Simulation summary

At the PBE0-D3(BJ) on r2SCAN+rVV10 geometries level, the reaction Si-N + HBr → Si-Br + H-N of one molecule with one Si-N bond in hydrogenated a-SiCN containing 39 atom % H (Si$_{36}$N$_{22}$C$_{28}$H$_{54}$ supercell) (at the bond giving the lowest saddle point located) (remark: barely checked against measurements; the glass is a bond-switching model; probably about 0.2 eV too low, to judge by coupled cluster on molecules) shows an activation energy E$_{a}$ from the lowest-energy pre-reaction state at the bond of 0.32 eV.